Simulation summary

formula  system  functional  remark  result
V_O with 2 N substituting for 2 adjacent O, near the amorphous SiO$_2$/amorphous InGaZnO$_4$ interface  z = 1.6 Å into amorphous SiO$_2$, with z = 0 at interface 1  HISS  one site in one model; shallow levels aren't counted; includes a wider rearrangement of the stack; a more oxidized form may be more stable  equilibrium trap charge state with E$_F$ at E$_v$ of a-InGaZnO$_4$ 6 e; stable charge q with the Fermi energy at the amorphous InGaZnO$_4$ conduction-band edge 0.00 e
O-deficient site (V_O) with added S close to the a-Al$_2$O$_3$/a-InGaZnO$_4$ interface  z = 0.4 Å into amorphous Al$_2$O$_3$, with z = 0 at interface 2  HSE06  one site in one model; shallow levels aren't counted; the defect moves or rebonds away from this site; includes a wider rearrangement of the stack; a more oxidized form may be more stable; a charge that is stable in HSE06 wasn't tried in r2SCAN; its depth differs with its charge  equilibrium trap charge state with E$_F$ at E$_v$ of a-InGaZnO$_4$ 6 e